DFT results

formula & case & method & remark & result \\
\hline
4H-SiC (P63mc) with Mg on 6.25% of the C sites (3.0×10²¹ cm⁻³) & periodic array of neutral dopants, site beside 4 Si (quasi-cubic), at the undoped r2SCAN lattice, site symmetry 1, no spin-orbit coupling & HSE06 on r2SCAN geometries & not checked against measurements; the structure may be peculiar to so small a cell; another form is close in energy, and other methods may prefer it & calculated mean energy of the second-lowest impurity band in the gap above the valence band edge 2.54 eV; calculated E − EV at the bottom of the second-lowest in-gap impurity band 2.39 eV; calculated top of the second-lowest impurity band in the gap above the valence band edge 2.71 eV; filling fraction of the second-lowest in-gap impurity band 100 %; Mg-projected weight of the second-lowest impurity band within the bandgap 6 %; weight on atoms neighboring Mg of the second-lowest impurity band in the band gap 43 % \\
rutile GeO2 (P42/mnm) with Ce on 4.17% of the Ge sites (1.5×10²¹ cm⁻³) & periodic array of neutral dopants, at the undoped r2SCAN lattice, site symmetry mmm, no spin-orbit coupling & LAK on r2SCAN geometries & not checked against measurements; another form is close in energy, and other methods may prefer it & calculated mean energy of the second-lowest impurity band in the gap above the valence band edge 3.05 eV; calculated E − EV at the bottom of the second-lowest in-gap impurity band 3.02 eV; calculated top of the second-lowest impurity band in the gap above the valence band edge 3.09 eV; filling fraction of the second-lowest in-gap impurity band 0.0 %; Ce-projected weight of the second-lowest impurity band within the bandgap 97 %; weight on atoms neighboring Ce of the second-lowest impurity band in the band gap 1 % \\
MgZnO2(Pmc21):Sn_Mg 6.25%, 1.3×10²¹ cm⁻³ & ordered alloy, periodic array of neutral dopants, at the undoped r2SCAN lattice, no spin-orbit coupling & TASK on r2SCAN geometries & not checked against measurements & calculated mean energy of the second-lowest impurity band in the gap above the valence band edge 1.62 eV; calculated E − EV at the bottom of the second-lowest in-gap impurity band 1.50 eV; calculated top of the second-lowest impurity band in the gap above the valence band edge 1.65 eV; filling fraction of the second-lowest in-gap impurity band 100 %; Sn-projected weight of the second-lowest impurity band within the bandgap 29 %; weight on atoms neighboring Sn of the second-lowest impurity band in the band gap 56 % \\